First-principles data

An O atom (neighbours Ga at 1.81 Å (which has 3 O), Zn at 1.89 Å (4 O), Zn at 1.97 Å (5 O); 2.59 Å from the defect) at an O vacancy (charge +1; the missing O was bonded to 1 In, 1 Ga and 1 Zn; nearest metals Ga at 1.9 Å, In at 2.1 Å, Zn at 2.7 Å, Zn at 2.8 Å and Zn at 3.4 Å) in amorphous InGaZnO4 with a low mass density of 5.53 g cm⁻³ was studied in r²SCAN (remark: not checked against measurements; a learned potential made the glass; it may ionize in a larger cell; this form is never the stable one in HSE06), where its oxygen-17 isotropic hyperfine coupling (HFC) equals -66.3 MHz, its ¹⁷O hyperfine principal value (smallest in magnitude) equals -56.0 MHz, its ¹⁷O hyperfine coupling Ayy (intermediate-magnitude principal value) equals -56.3 MHz and its principal ¹⁷O hyperfine coupling constant of largest magnitude equals -86.5 MHz.